DFT results

CH2CHCCH/Ir(100) by rev-vdW-DF2 -> shortest bond from adsorbate C to surface Ir 2.04 Å, C-H bond length within the adsorbate 1.10 Å, longest C-C bond length within the adsorbate 1.49 Å